Computed values

Au3SbO4 (P-43n)
functional: DFT (r2SCAN)
density of states within about 0.4 eV of the Fermi level: 0.490 states/eV per atom

molybdenum rhenium sulfide (MoReS₄) (P2₁/m), under an applied pressure of 8 GPa
functional: r2SCAN+D3(BJ)
density of states within about 0.4 eV of the Fermi level: 0.267 states/eV per atom

Ag4ZnCdO8 (F-43m)
functional: rSCAN
remark: doubtful: the cells may be in different spin or electronic states, so their differences needn't come from the stated change
density of states within about 0.4 eV of the Fermi level: 0.930 states/eV per atom

Ti-Mn-Ir-Ru compound TiMnIrRu (F4̄3m)
functional: DFT (r2SCAN)
density of states within about 0.4 eV of the Fermi level: 0.597 states/eV per atom
spin polarisation near the Fermi level: 75.46 %
largest spin moment on one atom: 3.797 μB